DFT results

| formula | space group | system | method | density of states within about 0.4 eV of the Fermi level [states/eV per atom] |
|---|---|---|---|---|
| NiAgCu2In2 | P3m1 | silver-site cadmium (Cd_Ag), 1 in 6 | HSEsol | 0.251 |